Computed values

PBEsol run on CsWBr6 (R-3m) finished: DOS near E_F (about ±0.2 eV) = 1.200 states/eV per atom
HSE06 run on Ti2Pt (I4/mmm, #139) finished: lowest zone-centre optic mode frequency (negative when imaginary) = 146.2 cm-1
HSE06 run on ordered Ga0.75Al0.25P0.75As0.25 (Amm2, #38) finished: calculated energy band gap = 2.08 eV
r²SCAN+SOC run on rocksalt CsF (Fm-3m, #225), +1.5% biaxial strain in the (001) plane finished: calculated lowest direct band-gap energy E_dir = 6.110 eV
rVV10 run on ordered BeTe0.25S0.75 (Pm, #6) finished: bulk modulus = 35 GPa
PET-OMat-S (machine-learned potential) run on Li2MgBr3Cl (Amm2, #38) finished: ΔH_f = -1.73 eV per atom
PBEsol run on hcp Au, -0.5% uniaxial strain along [11-20] finished: DOS near E_F (about ±0.2 eV) = 0.297 states/eV per atom, average Fermi velocity = 12.91 10⁵ m/s
PBEsol run on NbCoNiAl (F-43m), -1% uniaxial strain along [111] finished: DOS near E_F (about ±0.2 eV) = 1.006 states/eV per atom, average Fermi velocity = 2.103 10⁵ m/s, near-E_F spin polarization = -21.16 %, maximum local spin moment = 0.478 μB, E_strain = 1.030 meV/atom, stress along the uniaxial loading direction (positive for tension) = -2.377 GPa
rigid-ion Morse (force field) run on MgCaO2 (R-3m), -2.4% biaxial strain in the (0001) plane, other dimensions held finished: E_strain = 13.72 meV/atom, half-trace of the in-plane stress tensor (compression negative) = -8.387 GPa
PBEsol run on In2GeI4 (C2/m) (remark: doubtful) finished: mean high-frequency relative permittivity = 9.957, directionally averaged long-wavelength refractive index = 3.155
rev-vdW-DF2 run on TiNiGe (Pnma, #62) finished: calculated energy band gap = 0.00 eV
PBEsol run on HHgOF (Pnma, #62) finished: CBM effective mass = 0.45 mₑ
AM05 run on Au2Cu3In (P-62m, #189) finished: calculated energy band gap = 0.00 eV
optB88-vdW run on Ta2Nb3HfC6 (P3m1, #156) finished: calculated energy band gap = 0.00 eV
PBEsol run on Tl2PdHgCl6 (C2/m), +4.5% shear strain between [001] and [010] finished: lowest zone-centre optic mode frequency (negative when imaginary) = 23.22 cm-1, mean high-frequency relative permittivity = 4.598, directionally averaged long-wavelength refractive index = 2.144
LDA run on BaAuInGe2 (I4mm), on the lattice of BaAuAlGe2 finished: calculated energy band gap = 0.00 eV
OFR2 run on YScCd (I4mm) finished: DOS near E_F (about ±0.2 eV) = 1.638 states/eV per atom, average Fermi velocity = 1.896 10⁵ m/s
TASK run on NaInTe2 (C2, #5) (remark: doubtful) finished: CBM effective mass = 0.20 mₑ
r²SCAN+SOC run on Ta2W2Ti (C2/m, #12) finished: average volume per atom = 16.8 Å^3/atom
MACE-MPA-0 (machine-learned potential) run on Pt2IrCu3 (P4/mmm, #123) finished: average volume per atom = 13.6 Å^3/atom
DD-r²SCANH run on SrCa5P3At3 (Cm, #8), at 4.5 GPa finished: calculated lowest direct band-gap energy E_dir = 2.969 eV
r2SCAN run on Mg3Hf2TiIr3Al3 (Imm2), +0.75% biaxial strain in the (001) plane finished: first-shell Al bond distance (max.) = 3.220 Å, lattice strain perpendicular to the (001) planes = -0.924 %
PET-OMat-S (machine-learned potential) run on Cs3RbCl4 (Cmmm) (remark: without LO-TO splitting) finished: top zone-centre optical mode = 135 cm-1
r2SCAN run on Fe2CoGe (C2/m) finished: a-axis length = 5.107 Å, b-axis lattice constant = 5.108 Å, c = 3.749 Å, mass density = 8.260 g/cm3, mean NN distance = 2.553 Å, average bond length from Ge to its 12 closest atoms = 2.587 Å
PBEsol run on MgZr2C (P6_3/mmc, #194) finished: ΔH_f = -0.51 eV per atom
r2SCAN run on ZnNiP (I4/mmm, #139) finished: calculated energy band gap = 0.00 eV
r²SCAN+SOC run on Mg2Sc2Au2AgZn (P-4m2) finished: average volume per atom = 18.1 Å^3/atom
LDA run on PtAg2In (I-4m2, #119) (remark: doubtful: it relaxed to a cell whose proportions differ from the given one's by over 8%) finished: average volume per atom = 16.4 Å^3/atom
PET-MAD-S 1.6 (machine-learned potential) run on ordered Hf0.75Zr0.25Pd2 (Immm, #71) finished: transverse sound velocity v_t of the polycrystalline aggregate = 1.996 km/s, Debye characteristic temperature from elastic data = 260.9 K
r²SCAN+rVV10 run on TiIrCoGe (I-4m2, #119), -1% uniaxial strain along [001] finished: average volume per atom = 13.1 Å^3/atom
r2SCAN run on LaPd2Al (P6_3/mmc, #194) finished: mass density = 7.546 g/cm3, mean NN distance = 2.742 Å, a-axis length = 4.409 Å, c = 9.902 Å, average distance from the La site to its 14 nearest neighbors = 3.313 Å
r2SCAN run on Hf2CoCu (Fm-3m, #225) finished: ΔH_f = -0.18 eV per atom